DFT results

Compound  Space group  Case  Functional  Remark  Result
diamond cubic Si  Fd-3m  Sb on Si's site next to interstitial Cl, net spin 1 μB at charge +1 and 0 μB at charge 0, in a metastable form at charge 0  HISS  one charge is never the lowest (negative U); the pair isn't bound at some charges; such values missed their lab check  vertical emission energy for radiative capture of an electron by the defect in charge state +1 0.07 eV; vertical excitation energy from the defect level to the CBM, initial charge state 0 0.65 eV; vertical PL energy, valence band hole captured by the defect at q = 0 0.77 eV; E_opt (vertical), hole photoionization to the valence band from charge +1 1.35 eV
monoclinic Ga2O3  -  substitutional arsenic on the oxygen site, O site type: 3 × Ga at mean 1.91 Å, spin polarization 0 μB at q = +1 and 1 μB at q = 0, metastable minimum used for q = +1  DD-r2SCAN  a lower electronic state was found; one charge is never the lowest (negative U); the host also self-traps holes; such values missed their lab check  vertical PL energy, valence band hole captured by the defect at q = 0 1.64 eV
monoclinic HfO2  #14  titanium interstitial, total magnetization (μB): 0 for q = 0, 1 for q = -1  DFT (r2SCAN)  the spin is unsure; a lower electronic state was found; the host also self-traps holes; such energies were too low in their lab check  vertical PL energy, valence band hole captured by the defect at q = -1 3.50 eV
α-quartz SiO2  -  carbon interstitial, total magnetization (μB): 1 for q = +1, 0 for q = 0  HISS  one charge is never the lowest (negative U); the same atoms are lower as another defect; such values missed their lab check  vertical emission energy for radiative capture of an electron by the defect in charge state +1 4.41 eV; vertical excitation energy from the defect level to the CBM, initial charge state 0 7.08 eV; vertical PL energy, valence band hole captured by the defect at q = 0 1.89 eV; E_opt (vertical), hole photoionization to the valence band from charge +1 4.56 eV
4H-SiC  #186  fluorine–vacancy defect pair (F_C–V_Si), on the hexagonal site of Si and the quasi-cubic site of C, magnetic moment 2 μB at charge +1 and 1 μB at charge 0, metastable configuration at charge 0  DFT (r2SCAN)  such energies were too low in their lab check  vertical emission energy for radiative capture of an electron by the defect in charge state +1 0.90 eV; vertical excitation energy from the defect level to the CBM, initial charge state 0 1.53 eV; vertical PL energy, valence band hole captured by the defect at q = 0 1.07 eV; E_opt (vertical), hole photoionization to the valence band from charge +1 1.70 eV
β-Si3N4  -  substitutional arsenic on the silicon site, total magnetization (μB): 0 for q = +1, 1 for q = 0  DD-r2SCAN  one charge is never the lowest (negative U); such values missed their lab check  vertical emission energy for radiative capture of an electron by the defect in charge state +1 1.16 eV; vertical excitation energy from the defect level to the CBM, initial charge state 0 4.43 eV; vertical PL energy, valence band hole captured by the defect at q = 0 2.52 eV; E_opt (vertical), hole photoionization to the valence band from charge +1 5.79 eV
GaN  -  substitutional calcium on the gallium site, total magnetization (μB): 1 for q = 0, 0 for q = -1  DFT (r2SCAN)  such energies were too low in their lab check  vertical emission energy for radiative capture of an electron by the defect in charge state 0 1.99 eV; E_opt (vertical), hole photoionization to the valence band from charge 0 0.38 eV
AlN  -  aluminum-site vacancy, total magnetic moment 1 μB for q = -2 and 0 μB for q = -3, metastable configuration at q = -2  DFT (r2SCAN)  such energies were too low in their lab check  vertical emission energy for radiative capture of an electron by the defect in charge state -2 1.89 eV; vertical excitation energy from the defect level to the CBM, initial charge state -3 3.03 eV; vertical PL energy, valence band hole captured by the defect at q = -3 1.88 eV; E_opt (vertical), hole photoionization to the valence band from charge -2 3.01 eV
sapphire (Al2O3)  -  cobalt interstitial, total magnetic moment 0 μB for q = +3 and 1 μB for q = +2, metastable configuration at q = +2  DFT (r2SCAN)  such energies were too low in their lab check  vertical emission energy for radiative capture of an electron by the defect in charge state +3 3.90 eV; vertical excitation energy from the defect level to the CBM, initial charge state +2 6.79 eV; vertical PL energy, valence band hole captured by the defect at q = +2 0.36 eV; E_opt (vertical), hole photoionization to the valence band from charge +3 3.25 eV
zinc-blende SiGe  -  hydrogen interstitial, chemically ordered alloy, total spin moment of 1 μ_B in the 0 charge state and 0 μ_B in the -1 charge state  DFT (r2SCAN)  one charge is never the lowest (negative U); depends on the cell's size; such energies were too low in their lab check  vertical emission energy for radiative capture of an electron by the defect in charge state 0 0.65 eV; E_opt (vertical), hole photoionization to the valence band from charge 0 0.13 eV
monoclinic ZrO2  #14  substitutional rhenium on the zirconium site, total magnetic moment 2 μB for q = -1 and 1 μB for q = -2, metastable configuration at q = -2  DFT (r2SCAN)  one charge is never the lowest (negative U); one charge would lose its carrier to a band; the host also self-traps holes; such energies were too low in their lab check  vertical PL energy, valence band hole captured by the defect at q = -2 2.87 eV
sinoite (Si2N2O)  -  substitutional aluminum on the silicon site, total magnetization (μB): 1 for q = 0, 0 for q = -1  DFT (r2SCAN)  such energies were too low in their lab check  vertical emission energy for radiative capture of an electron by the defect in charge state 0 4.88 eV; E_opt (vertical), hole photoionization to the valence band from charge 0 0.75 eV
InGaZnO4  #10  gallium–oxygen divacancy (V_Ga–V_O), cation-ordered structure, O site coordinated by 2 Ga + 2 Zn (mean distance 1.99 Å), total magnetic moment 1 μB for q = 0 and 0 μB for q = -1  DD-r2SCAN  such values missed their lab check  vertical emission energy for radiative capture of an electron by the defect in charge state 0 0.96 eV; vertical excitation energy from the defect level to the CBM, initial charge state -1 3.36 eV; vertical PL energy, valence band hole captured by the defect at q = -1 0.73 eV; E_opt (vertical), hole photoionization to the valence band from charge 0 3.13 eV
GaAs  -  substitutional platinum on the gallium site, total magnetization (μB): 2 for q = +1, 3 for q = 0  hybrid DFT (HSE06)  the spin is unsure; such energies were too low in their lab check  vertical emission energy for radiative capture of an electron by the defect in charge state +1 1.04 eV; vertical excitation energy from the defect level to the CBM, initial charge state 0 1.24 eV; vertical PL energy, valence band hole captured by the defect at q = 0 0.11 eV; E_opt (vertical), hole photoionization to the valence band from charge +1 0.31 eV
C  #227  substitutional nickel impurity, total magnetization (μB): 2 for q = 0, 3 for q = -1  HISS  the spin is unsure; such values missed their lab check  vertical emission energy for radiative capture of an electron by the defect in charge state 0 3.00 eV; vertical excitation energy from the defect level to the CBM, initial charge state -1 3.44 eV; vertical PL energy, valence band hole captured by the defect at q = -1 2.58 eV; E_opt (vertical), hole photoionization to the valence band from charge 0 3.02 eV
HfZrO4  #7  oxygen-site vacancy, O site, 2 Hf + 1 Zr neighbours at a mean 2.11 Å, net moment 0 μB at charge +2 and 1 μB at charge +1  HISS  such values missed their lab check  vertical emission energy for radiative capture of an electron by the defect in charge state +2 0.84 eV; vertical excitation energy from the defect level to the CBM, initial charge state +1 3.38 eV
Ge  -  substitutional iron impurity, total magnetization (μB): 5 for q = -1, 4 for q = -2  hybrid DFT (HSE06)  such energies were too low in their lab check  vertical emission energy for radiative capture of an electron by the defect in charge state -1 0.26 eV; vertical excitation energy from the defect level to the CBM, initial charge state -2 0.34 eV; vertical PL energy, valence band hole captured by the defect at q = -2 0.46 eV; E_opt (vertical), hole photoionization to the valence band from charge -1 0.53 eV
A-type La2O3  -  substitutional zinc on the lanthanum site, total magnetization (μB): 1 for q = 0, 0 for q = -1  hybrid DFT (HSE06)  the same atoms are lower as another defect; such energies were too low in their lab check  vertical emission energy for radiative capture of an electron by the defect in charge state 0 3.32 eV
wurtzite ZnO  P63mc  Rh on Zn's site, net spin 1 μB at charge +2 and 2 μB at charge +1  DFT (r2SCAN)  such energies were too low in their lab check  vertical emission energy for radiative capture of an electron by the defect in charge state +2 0.32 eV; E_opt (vertical), hole photoionization to the valence band from charge +2 0.94 eV
zinc-blende InP  F-43m  Au on In's site, net spin 2 μB at charge 0 and 1 μB at charge -1  HISS  the spin is unsure; such values missed their lab check  vertical emission energy for radiative capture of an electron by the defect in charge state 0 0.99 eV; vertical excitation energy from the defect level to the CBM, initial charge state -1 1.32 eV; vertical PL energy, valence band hole captured by the defect at q = -1 0.41 eV; E_opt (vertical), hole photoionization to the valence band from charge 0 0.74 eV